Simulation summary

Compound & Space group & Theory & Remark & Result \\
\hline
AuAlTe2 & Ibam & r²SCAN+rVV10 & - & shear modulus 15 GPa; modulus of elasticity in tension 37 GPa \\
Sc$_{2}$TeSe$_{2}$ & No. 71 & Boltzmann equation in r²SCAN+rVV10 & - & off-diagonal share of the phonon thermal conductivity at room temperature (r2SCAN including dispersion interactions) 2.00 %; κ$_{L}$,max/κ$_{L}$,min at room temperature (r2SCAN, BTE) 1.65; minimum principal component of κ$_{ph}$(300 K) from the BTE at the r²SCAN level 4.53 W/mK; mean phonon Γ/ω (r2SCAN+vdW, 300 K) 1.8 %; average lattice thermal conductivity at room temperature from the Boltzmann transport equation with r2SCAN 6.50 W/mK \\
Ga2SbAs & I-42d & r²SCAN+rVV10 & - & maximum directional lattice thermal conductivity at room temperature from the Boltzmann transport equation with r2SCAN 22.67 W/mK \\
HfP2O7 & P212121 & r2SCAN & without LO-TO splitting & highest optical phonon frequency at Γ 1292 1/cm \\